Calculated properties

At the r²SCAN+rVV10 level, La3In5S12 (No. 230) shows a vibrational Helmholtz free energy at 50 K of 34 meV atom⁻¹, a vibrational Helmholtz free energy at 100 K of 30 meV atom⁻¹, a vibrational Helmholtz free energy at 200 K of 11 meV atom⁻¹, a vibrational Helmholtz free energy at 298 K of -18 meV atom⁻¹, a vibrational Helmholtz free energy at 600 K of -150 meV atom⁻¹ and a vibrational Helmholtz free energy at 1000 K of -384 meV atom⁻¹.